Calculated properties

1. Ni₅Pd₃ (R3̄m): MACE-MPA-0 (machine-learned potential) C44 75.60 GPa, polycrystalline Poisson's ratio ν (Hill average) 0.314
2. NbTa₂O₆ (P4₂/mnm): MACE-MPA-0 (machine-learned potential) C44 66.81 GPa, polycrystalline Poisson's ratio ν (Hill average) 0.348
3. Zr2SiGeO8 (I-4m2): DFT-PBEsol C44 91.31 GPa, polycrystalline Poisson's ratio ν (Hill average) 0.310, polycrystalline P-wave velocity 8.172 km/s, shear sound speed (polycrystalline) 4.285 km/s, Debye characteristic temperature from elastic data 635.1 K
4. Pd4AuCu (P4/mmm): EAM (force field) C44 65.59 GPa, polycrystalline Poisson's ratio ν (Hill average) 0.387, polycrystalline P-wave velocity 4.212 km/s, shear sound speed (polycrystalline) 1.806 km/s, Debye characteristic temperature from elastic data 248.0 K
5. NiCu₂AsS₄ (I4̄2m): MACE-MPA-0 (machine-learned potential) C44 26.23 GPa, polycrystalline Poisson's ratio ν (Hill average) 0.367, polycrystalline P-wave velocity 4.359 km/s, shear sound speed (polycrystalline) 1.997 km/s, Debye characteristic temperature from elastic data 254.5 K
6. AlFe₂Ti₃ (P4/mmm): EAM (force field) (remark: doubtful: it relaxed to a cell whose proportions differ from the given one's by over 8%) C44 57.88 GPa, polycrystalline Poisson's ratio ν (Hill average) 0.338, polycrystalline P-wave velocity 4.973 km/s, shear sound speed (polycrystalline) 2.462 km/s, Debye characteristic temperature from elastic data 331.7 K
7. Ni2AgSn4 (R-3m): PET-OMat-S (machine-learned potential) C44 33.52 GPa, polycrystalline Poisson's ratio ν (Hill average) 0.312, polycrystalline P-wave velocity 3.792 km/s, shear sound speed (polycrystalline) 1.981 km/s, Debye characteristic temperature from elastic data 241.0 K
8. AgSc₃Mg₂ (P4/mmm): MACE-MPA-0 (machine-learned potential) C44 45.59 GPa, polycrystalline Poisson's ratio ν (Hill average) 0.273
9. Bi₂CaF₈ (I4/mmm): SevenNet-0 (machine-learned potential) C44 17.41 GPa, polycrystalline Poisson's ratio ν (Hill average) 0.338, polycrystalline P-wave velocity 4.229 km/s, shear sound speed (polycrystalline) 2.090 km/s, Debye characteristic temperature from elastic data 276.3 K
10. Ni2AuIn2 (P4/mbm): MACE-MPA-0 (machine-learned potential) C44 38.95 GPa, polycrystalline Poisson's ratio ν (Hill average) 0.372, polycrystalline P-wave velocity 3.447 km/s, shear sound speed (polycrystalline) 1.558 km/s, Debye characteristic temperature from elastic data 204.3 K
11. delafossite CuScO2 (R-3m): DFT-r2SCAN C44 20.87 GPa, polycrystalline Poisson's ratio ν (Hill average) 0.352, polycrystalline P-wave velocity 6.857 km/s, shear sound speed (polycrystalline) 3.280 km/s, Debye characteristic temperature from elastic data 470.5 K
12. GaInAg₂Ca₄ (R3̄m): PET-MAD-S 1.6 (machine-learned potential) C44 17.55 GPa, polycrystalline Poisson's ratio ν (Hill average) 0.311, polycrystalline P-wave velocity 3.987 km/s, shear sound speed (polycrystalline) 2.087 km/s, Debye characteristic temperature from elastic data 235.5 K
13. Al₅Ir₄Nb (P4/mmm): PET-OMat-S (machine-learned potential) C44 121.6 GPa, polycrystalline Poisson's ratio ν (Hill average) 0.279, polycrystalline P-wave velocity 5.438 km/s, shear sound speed (polycrystalline) 3.013 km/s, Debye characteristic temperature from elastic data 411.2 K
14. Rh₃CoTe₄Br₄ (R3m): r2SCAN+rVV10 C44 8.50 GPa, mixing enthalpy with respect to R3m CoTeBr and R3m RhTeBr 4.380 meV atom⁻¹, polycrystalline Poisson's ratio ν (Hill average) 0.280
15. Ga₃ZnCo₄ (P4/mmm): PET-OMat-S (machine-learned potential) C44 109.2 GPa, polycrystalline Poisson's ratio ν (Hill average) 0.301, polycrystalline P-wave velocity 5.557 km/s, shear sound speed (polycrystalline) 2.966 km/s, Debye characteristic temperature from elastic data 431.7 K
16. CrNaF₆ (Fm3̄m): DFT-PBEsol C44 3.33 GPa, largest local spin magnetic moment μ_spin 0.868 μ_B, polycrystalline Poisson's ratio ν (Hill average) 0.332
17. CsPo (P63/mmc): PBEsol+D3 C44 5.52 GPa, polycrystalline Poisson's ratio ν (Hill average) 0.299, polycrystalline P-wave velocity 2.128 km/s, shear sound speed (polycrystalline) 1.138 km/s, Debye characteristic temperature from elastic data 101.1 K
18. NbTaC₂ (R3m): PET-OMat-S (machine-learned potential) C44 202.7 GPa, polycrystalline Poisson's ratio ν (Hill average) 0.265
19. RuNb₇ (I4/mmm): PET-OMat-S (machine-learned potential) C44 26.95 GPa, polycrystalline Poisson's ratio ν (Hill average) 0.404, polycrystalline P-wave velocity 5.220 km/s, shear sound speed (polycrystalline) 2.098 km/s, Debye characteristic temperature from elastic data 271.7 K
20. BiPd₅Mg₄ (P4/mmm): MACE-MPA-0 (machine-learned potential) C44 38.30 GPa, polycrystalline Poisson's ratio ν (Hill average) 0.358
21. Co₃La₃Sb (P6₃/m): SevenNet-0 (machine-learned potential) C44 20.00 GPa, polycrystalline Poisson's ratio ν (Hill average) 0.366, polycrystalline P-wave velocity 3.199 km/s, shear sound speed (polycrystalline) 1.472 km/s, Debye characteristic temperature from elastic data 168.7 K
22. MnNi5 (P-62m): MEAM (force field) C44 68.11 GPa, polycrystalline Poisson's ratio ν (Hill average) 0.309, polycrystalline P-wave velocity 5.826 km/s, shear sound speed (polycrystalline) 3.064 km/s, Debye characteristic temperature from elastic data 455.8 K
23. Al₅In₂As₆Sb (R3m): SevenNet-0+D3(BJ) (machine-learned potential) C44 17.96 GPa, polycrystalline Poisson's ratio ν (Hill average) 0.336, Vickers hardness predicted by an empirical model 3.452 GPa
24. potassium hexafluoroiridate(V) (KIrF₆) (R3̄m): SevenNet-0 (machine-learned potential) C44 4.63 GPa, polycrystalline Poisson's ratio ν (Hill average) 0.405, polycrystalline P-wave velocity 2.174 km/s, shear sound speed (polycrystalline) 0.870 km/s, Debye characteristic temperature from elastic data 116.2 K